DFT results

Crystal	Symmetry	Method	Result
half-Heusler GePdZr	F-43m, no. 216	PET-OMAD-S (machine-learned potential)	formation energy -0.82 eV atom⁻¹
C2Ti3	P-3m1, no. 164	DFT (LDA)	volume per atom 11.5 Å3/atom